When zinc diffusing along a symmetric Σ3 (111)[1-10] tilt boundary in FCC rhodium is calculated with r2SCAN (remark: this method missed its lab check), the E_seg relative to the most stable bulk Rh site (negative = bound) is -0.10 eV.